Task: estimate the r2SCAN result for a neutral K vacancy in KNiPS4 (space group P42/mnm) (28-atom cell, from the pure elements).
Answer: defect formation energy 3.49 eV

Task: estimate the r²SCAN+D3(BJ) result for a neutral Te vacancy defect (Vac_Te) (next to 1 Nb and 2 W) in a sheet of WNbTe4 (36 atoms per supercell).
Answer: vacuum work function 5.08 eV